Computed values

Calculations on KNa4CuO2Se (#123) (+3% strain along the [001] axis, no transverse cell relaxation) with MACE-MPA-0+D3(BJ) (machine-learned potential) yield a strain energy Es of 3.673 meV atom⁻¹ and a uniaxial tensile stress (negative in compression) of 1.768 GPa.